formula & case & theory & remark & impurity segregation energy at the most favourable site with respect to a substitutional lattice site in bulk Al$_{3}$Sc (negative = exothermic) [eV] \\
\hline
Si on the Sc sublattice at the Σ5 (210)[001] symmetric tilt GB of Cu3Au-type Al$_{3}$Sc & Γ = 1/1.12 atoms/nm² & RPBE & not checked against measurements; the solute relaxes over 1 Å off that site & -1.05 \\